compound, symmetry, functional, VB1–VB2 splitting [eV]
BaP2, Pc, r²SCAN+rVV10, 0.04